Calculated properties

the gas-phase reaction PMe2(SMe) → PMe2 + SMe was studied in a collision-limit estimate on CCSD(T)//PBE0-D3(BJ) (remark: not checked against measurements), where its log₁₀ of the upper-bound high-pressure-limit rate coefficient in s⁻¹ at 200 °C equals -11.9, its log₁₀ of the upper-bound high-pressure-limit rate coefficient in s⁻¹ at 300 °C equals -6.6 and its log₁₀ of the upper-bound high-pressure-limit rate coefficient in s⁻¹ at 400 °C equals -2.8.